Calculated properties

Crystal; Symmetry; Case; Theory; Result
BaMg8Cd3S12; P1, #1; -; r²SCANh; net magnetic moment μ 0.00 μ_B/atom
Y4HfN5; I4/m, #87; neutral V(N); r2SCAN meta-GGA; change in net spin moment caused by a single vacancy 0.00 Bohr magnetons
ScGe2; Cmcm, #63; compare: mixture; DFT (PBEsol); "PBEsol equilibrium volume 17.78 Å³/atom; PBEsol formation enthalpy ΔHf at 0 K -0.658 eV per atom"
Ti8ON7; Fm-3m, #225; -; r²SCAN+rVV10; net magnetic moment μ 0.00 μ_B/atom
Ba3AlP3; Cmce; -; DD-r²SCANH with spin-orbit coupling; Eg^dir − Eg (DD-r2SCANH) 0.06 eV
Ag2CdSnTe2Se2; Fmm2, #42; -; r2SCAN meta-GGA; "density ρ 5.78 g cm⁻³; decomposition energy (negative if stable) 22 meV/atom; atomisation energy per atom 2.79 eV per atom; D(EF) 0.00 per eV per atom"
Sb2TeSe2; R-3m; interstitial Bi; the study of a defect in HSE06 (with r²SCAN+rVV10's lattice and size correction); "donor level below the CBM (HSE06) 0.20 eV; deepest defect level from the nearest band edge (HSE06) 0.20 eV"
Ca5P8; C2/m, #12; -; HSE06 hybrid DFT; V/N 22.5 Å³/atom
Sr6Ga7O16(100) surface; I-43d, #220; -; r2SCAN meta-GGA; surface energy per unit area 0.73 J m-2
SiSe; Cmc2_1, #36; -; r²SCAN+D4; interlayer sliding barrier 4.40 meV/Å²
ZrTe3; P21/m; -; r²SCAN+D4; bulk modulus B 30 GPa
Li3RhH4(010) surface; Cmcm, #63; -; r2SCAN meta-GGA; ionisation energy 2.72 eV